Simulation summary

Within r²SCAN, F diffusion along the coincidence interface of Rh(111) with β-Si3N4(0001) (matched at 25:3 surface cells, rotated by 30°, Si3N4 strained by 2% and 2%) (remark: this method missed its lab check; an idealized interface; metastable, as the host can rebuild around the defect) is found to have a relative stability of the F interstitial (energy above the lowest-energy F state there) of 0.42 eV.